InGaZnO4 with an amorphous structure, Ga atom (bonded to 4 O at 1.81 to 1.87 Å) (the lower in coupling of 2 such), quenched sample no. 5, free of defects
functional: LAK on r2SCAN geometries
remark: such values missed their lab check; a learned potential made the glass
C_Q (e²qQ/h) of ⁷¹Ga: 15.1 MHz